First-principles data

- amorphous InGaZnO₄ generated with a cooling rate of 270 K/ps, O atom (bonded to 3 In and 1 Zn; 2.92 Å from the defect) at an O vacancy (charge 0; the missing O was bonded to 2 In and 2 Zn; nearest metals In at 1.4 Å, Zn at 2.0 Å, Zn at 2.0 Å, Zn at 3.3 Å and Ga at 3.3 Å): HSE06 on r²SCAN geometries (remark: such values missed their lab check; a learned potential made the glass; the structure isn't a minimum in HSE06; includes a lasting rearrangement of the glass) NQCC C_Q for ¹⁷O -2.91 MHz